First-principles data

| compound | symmetry | functional | percent expansion of the a axis for 1% volume expansion | percent change in lattice parameter c per 1% change in volume |
|---|---|---|---|---|
| MnHf(SO4)3 | R3c | r2SCAN+U | 0.68 | -0.36 |